{"formula": "ordered Mg0.75Cd0.25H2", "sg": "Cmmm, No. 65", "xc": "SevenNet-0 (machine-learned potential)", "G_VRH [GPa]": 17.50, "Hill-averaged Young's modulus [GPa]": 46.26, "maximum zone-centre vibrational frequency of the computational cell [cm^-1]": 1453, "Poisson's ratio from the Hill-averaged bulk and shear moduli": 0.322, "longitudinal acoustic velocity (polycrystalline average) [km s⁻¹]": 5.040, "polycrystalline shear wave velocity [km s⁻¹]": 2.584}
{"formula": "CdCl2-type NiCl2", "sg": "R-3m", "case": "sheet, 2 layers", "xc": "rev-vdW-DF2", "cleavage energy Ecl [J/m^2]": 0.24}
{"formula": "Lu4IrCuZn2", "sg": "R-3m, No. 166", "xc": "DFT-r2SCAN", "remark": "doubtful", "mean density of states in a window of roughly ±0.2 eV centred on EF [states/eV per atom]": 0.382}
{"formula": "PdSb2 (palladium diantimonide)", "sg": "Pa-3, No. 205", "case": "(111) face, slab thickness = 7.5 Å", "xc": "DFT-PBEsol", "average nearest-neighbour interatomic distance [Å]": 2.710, "film thickness (nucleus to nucleus) [Å]": 6.925, "minimum distance between any two atoms [Å]": 2.665}
{"formula": "CoAuSi2", "sg": "Pmn21, No. 31", "case": "neutral gold vacancy, relative to the pure elements, supercell of 32 atoms", "xc": "DFT-PBEsol", "energy of formation [eV]": 0.04}
{"formula": "CdZnCl4", "sg": "C2/m", "xc": "PET-OMat-S+D3(BJ) (machine-learned potential)", "remark": "without LO-TO splitting", "highest phonon wavenumber at q = 0 (without LO–TO splitting) [cm^-1]": 240}
{"formula": "ordered In0.25Ga0.25Al0.5N", "sg": "I-4, No. 82", "xc": "r2SCAN+D3(BJ)-ATM", "average volume per atom [A^3/atom]": 11.7}
{"formula": "SbI3 (antimony triiodide)", "sg": "P-31m, No. 162", "case": "neutral iodine vacancy, 24 atoms/cell", "xc": "PBE+D3(BJ)", "mean outward NN displacement Δr around the defect [Å]": -0.219, "displacement d_max of the most displaced host atom [Å]": 0.310}